First-principles data

Q: What does LDA+U give for Mg₂ZnCdS₄ in I4̄, #82?
A: The mean clamped-ion dielectric constant is 5.061, the n_avg (long-wavelength limit, mean over directions) is 2.250 and the optical birefringence (extraordinary minus ordinary) is 0.012.

Task: estimate the GGA-PBEsol result for Zn₂GeO₄ in Imma, #74 (remark: doubtful).
Answer: mean clamped-ion dielectric constant 4.635 and n_avg (long-wavelength limit, mean over directions) 2.153
As measured, Zn2GeO4 (hexagonal, R-3) has a refractive index of 1.802 (at 589 nm, along c).

Task: estimate the GGA-PBEsol result for Rb₂Ca₂SbBi in P4mm, #99 (uniaxially strained by +3% along [100]) (remark: doubtful).
Answer: mean clamped-ion dielectric constant 6.683 and n_avg (long-wavelength limit, mean over directions) 2.585

Q: What does GGA-PBEsol give for KRb3Br2Cl2F4 in Amm2?
A: The mean clamped-ion dielectric constant is 2.740 and the n_avg (long-wavelength limit, mean over directions) is 1.655.

Q: What does GAM give for SiSO in I2₁2₁2₁, #24?
A: The mean clamped-ion dielectric constant is 3.346 and the n_avg (long-wavelength limit, mean over directions) is 1.829.

Q: What does r²SCAN give for CsRb₂KS₂ in P4̄m2, #115?
A: The mean clamped-ion dielectric constant is 3.055, the n_avg (long-wavelength limit, mean over directions) is 1.748 and the optical birefringence (extraordinary minus ordinary) is 0.003.

Task: estimate the GGA-PBEsol result for Mg₂AgInSe₄ in I4̄2m, #121 ((100) biaxial strain, ε = +1.5%) (remark: doubtful).
Answer: mean clamped-ion dielectric constant 6.742 and n_avg (long-wavelength limit, mean over directions) 2.596

Task: estimate the r²SCAN result for Ba₂AlInO₅ in Fmm2, #42.
Answer: mean clamped-ion dielectric constant 3.910 and n_avg (long-wavelength limit, mean over directions) 1.977

Q: What does GGA-PBEsol give for Ga₂SiTe in I4̄2d, #122 (+2% uniaxial deformation along [001], cell otherwise fixed) (remark: doubtful)?
A: The mean clamped-ion dielectric constant is 14.86 and the n_avg (long-wavelength limit, mean over directions) is 3.855.

Q: What does GGA-PBEsol give for SrMg₅Sb₄ in P3̄m1, #164 (remark: doubtful)?
A: The mean clamped-ion dielectric constant is 12.05, the average κL at 300 K is 1.715 W/m·K, the lattice thermal conductivity κ⊥ (normal to c) at 300 K is 1.642 W/m·K, the lattice thermal conductivity κL along c at 300 K is 1.862 W/m·K, the average κL at 300 K (isotopically pure) is 1.727 W/m·K and the n_avg (long-wavelength limit, mean over directions) is 3.471.

Q: What does r²SCAN give for Cs₂Ca₂PAs in P4mm, #99?
A: The mean clamped-ion dielectric constant is 5.345 and the n_avg (long-wavelength limit, mean over directions) is 2.312.

Q: What does GGA-PBEsol give for ordered In₀.₄Al₀.₆N in R3m, #160 (remark: doubtful)?
A: The mean clamped-ion dielectric constant is 6.030 and the n_avg (long-wavelength limit, mean over directions) is 2.456.

Task: estimate the GGA-PBEsol result for Ca₃Ta₂O₈ in R3̄m, #166.
Answer: mean clamped-ion dielectric constant 3.692, n_avg (long-wavelength limit, mean over directions) 1.921 and optical birefringence (extraordinary minus ordinary) 0.042

Q: What does r²SCAN give for Na₂BeGeSeS₃ in P1, #1?
A: The mean clamped-ion dielectric constant is 4.635 and the n_avg (long-wavelength limit, mean over directions) is 2.153.

Task: estimate the r2SCAN+D3(BJ)-ATM result for CsVOBrCl₃ in P1, #1 (remark: doubtful).
Answer: mean clamped-ion dielectric constant 3.269 and n_avg (long-wavelength limit, mean over directions) 1.808

Task: estimate the r²SCAN result for Ca₂CdSe₃ in Immm, #71 (remark: doubtful).
Answer: mean clamped-ion dielectric constant 6.423 and n_avg (long-wavelength limit, mean over directions) 2.534